Computed values

According to HSE06, Al3N2Sb (Immm) has a computed E_g of 0.00 eV.

According to SCAN, Y2SrSe4 (P2/m) has a computed E_g of 1.65 eV.

According to evGW@r2SCAN, C18H18Br2N2O2 (P-1) has a computed E_g of 6.33 eV.

According to HSE06, barium fluoride (BaF2) (P4/nmm) (uniaxial ε_[110] = -1.5%, ε_⊥ = 0) has a computed E_g of 8.47 eV. Experiment gives unstrained BaF2 (cubic fluorite, Fm-3m) a band gap of 11.0 eV.

At the PBEsol level, Y3Ge7 (Cmmm) shows a computed E_g of 0.00 eV.

According to HSE06, InScN2 (P-3m1) (P-3m1 order with 25% unlike pairs) has a computed E_g of 1.66 eV.

According to PBEsol, La5As4Sb (Immm) has a computed E_g of 0.00 eV.

At the optB88-vdW level, C6H6I2N2O (P-1) shows a computed E_g of 2.07 eV.

At the DD-r2SCANH level, Li2TlNbO4 (I-42m) shows a computed E_g of 5.21 eV.

At the PBEsol level, AgLiB2S4 (I-4) (under +2.25% shear between [110] and [001]) shows a computed E_g of 1.85 eV.

According to HSE06, Ge8Bi2AsP3 (Pm) has a computed E_g of 0.00 eV.

According to HSE06, NiPt4RuSi4 (Amm2) (uniaxial ε_[100] = +1%, ε_⊥ = 0) has a computed E_g of 0.00 eV.

At the LDA level, C8H6BrN3O2 (P-1) (at 1 GPa) shows a computed E_g of 2.66 eV.

At the DD-r2SCANH level, C14H6Mn2O6 (P-1) (at p = 3 GPa) shows a computed E_g of 5.28 eV.

At the r2SCAN level, TaV2 (Cmmm) (+1.6% uniaxial strain along [100], other dimensions held) shows a computed E_g of 0.00 eV. Measurements on unstrained TaV2 (C-15, Fd-3m) find a band gap of 0 eV (a metal, no gap).

At the HSE06 level, Ga2CoIr (P4/mmm) shows a computed E_g of 0.00 eV.